formula	symmetry	system	functional	remark	result
hexagonal La2O3	P-3m1	Bi on La's site, charge -2	DFT-r2SCAN	metastable, as the same atoms form a lower defect	avg. Bader charge (2 O sites, 2.3 Å from defect center) -1.34 e; avg. Bader charge (2 O sites, 2.5 Å from defect center) -1.38 e; avg. Bader charge (2 La sites, 3.3 Å from defect center) 2.02 e; Bader charge of one O atom 3.4 Å from the defect center -1.34 e; avg. Bader charge (2 La sites, 3.4 Å from defect center) 2.06 e; avg. Bader charge (2 O sites, 3.7 Å from defect center) -1.42 e
α-cristobalite SiO2(101) surface with 4.9 single silanol groups per nm²	-	surface O atom (bonded to Si, and to Fe of the adsorbate; 0.4 Å below the adsorbate-free surface's top heavy atom) beside the adsorbed product of the step O-Fe(C5H5)* + H2S → O-Fe(SH)* + CpH (earlier: FeCp2 binds at O-H and loses Cp as CpH), coverage 0.61 per nm²	r2SCAN on r2SCAN+rVV10 geometries	the product may have lower forms	ground-state q_Bader(O) -1.46 e; net Bader charge of the core-ionized oxygen atom, core-hole charge included -0.84 e
clean amorphous Al2O3 surface	-	surface O atom (bonded to 2 Al; 2.8 Å below the adsorbate-free surface's top heavy atom) beside reacted acetylacetone (enol) (split into C5H7O2 (on Al) and H (on O)), coverage 0.90 per nm²	r2SCAN on r2SCAN+rVV10 geometries	one small patch, and a learned potential made the glass; other products may be lower	ground-state q_Bader(O) -1.64 e; net Bader charge of the core-ionized oxygen atom, core-hole charge included -0.92 e
hydroxylated m-HfO2(-111) surface with terminal OH, bridging OH and H2O coverages of 2.3, 2.3 and 2.3 nm⁻²	-	surface O atom (bonded to 3 Hf, and to Mo of the adsorbate; 1.3 Å below the adsorbate-free surface's top heavy atom) beside intact adsorbed MoO2Cl2, coverage 0.76 per nm²	r2SCAN on r2SCAN+rVV10 geometries	a bond of the surface opens	ground-state q_Bader(O) -1.27 e; net Bader charge of the core-ionized oxygen atom, core-hole charge included -0.81 e
monoclinic zirconium(IV) oxide	P21/c	Se(O), charge +2, on the O site with 3 Zr at 2.05 to 2.16 Å	DFT-r2SCAN	-	Bader charge of one O atom 3.6 Å from the defect center -1.36 e; Bader charge of one Zr atom 3.9 Å from the defect center 2.67 e; Bader charge of one O atom 4.3 Å from the defect center -1.34 e; Bader charge of one O atom 4.6 Å from the defect center -1.33 e